| Formula | Symmetry | System | Functional | Remark | Result |
|---|---|---|---|---|---|
| Ge: germanium with 1 B, 1 Sn and 2 H added, and 3 Ge removed, in charge state −1, structure 918fa0 | - | - | Our DFT code (PBEsol) | - | energy referenced to the starting point -0.01 eV |
| As2 Ni2 Tb1 | P4/nmm, tetragonal | - | r²SCAN | - | heat of formation -0.87 eV per atom |
| WS$_2$ with Nb impurities at 10^20.6 cm⁻³, grown at 900 °C under conditions corresponding to 0.8 on a scale from anion-poor (0) to anion-rich (1) | - | - | Our DFT code (r²SCAN) | in holes, at the solubility limit | log10 of the doping limit in cm⁻³ 20.74 |
| ZnSe with Li impurities at 10^17.3 cm⁻³, grown at 600 °C under conditions corresponding to 1 on a scale from anion-poor (0) to anion-rich (1) | - | - | VASP (PBEsol) | in holes, at the solubility limit | log10 of the doping limit in cm⁻³ 19.48 |
| As1 Er1 Se1 | Pnma, orthorhombic | - | r²SCAN | - | heat of formation -1.64 eV per atom |
| GaSb with Be impurities at 10^18.95 cm⁻³, grown at 600 °C under conditions corresponding to 0.5 on a scale from anion-poor (0) to anion-rich (1) | - | - | VASP (PBEsol with hybrid band edges) | - | log10 of the hole concentration in cm⁻³ 18.96; acceptor energy level 0.0101 eV; decimal logarithm of the compensation charge density in cm⁻³ 15.09; chemical potential excess over saturation -0.301 eV |
| Nb1 Pb1 S2 | P-3m1, trigonal | - | r²SCAN | - | net spin moment 0.00 μB/atom |
| As1 Bi1 Sn1 Te1 | F-43m, cubic | - | r²SCAN+rVV10 | - | net spin moment 0.00 μB/atom |
| Ba4Ir3Ga | P-3m1 | (10-10) surface | r²SCAN | - | surface energy γ 0.52 J/m2 |
| H1 Mg6 Zr2 | P3m1, trigonal | - | r²SCAN | the magnetic order is undecided | site magnetic moment (max.) 0.20 μ_B; volume magnetization μ$_{0M}$ 0.00 T; abs((N_↑ − N_↓)/(N_↑ + N_↓)) at E$_F$ 0.0 %; ferromagnetic stabilization energy relative to the lowest competing magnetic order -1.4 meV per magnetic atom |
| As4 I1 Na1 O6 | P6/mmm, hexagonal | (0001) surface | band alignment in G0W0 (on r²SCAN's bands) | - | ionisation energy of the most stable surface (G₀W₀) 7.21 eV; E$_{vac}$ − E$_{CBM}$ (G_0W_0) 2.59 eV |
| Pd Σ11(113) with Zr | - | - | GGA-PBE | - | grain boundary energy 0.286 J/m2; segregation energy E$_{seg}$ -0.061 eV per solute; segregation energy of the most weakly bound solute -0.061 eV; grain boundary excess volume per unit area 0.620 Å |